First-principles data

With r²SCAN+rVV10, we obtain for yttrium-doped wurtzite GaN (16.7% of cation sites) ((0001)-oriented film at -3% biaxial strain, single Ga40Y8N48 special quasirandom structure) (remark: not checked against measurements) an open-circuit LA velocity along c, vL^D of 7.53 km/s.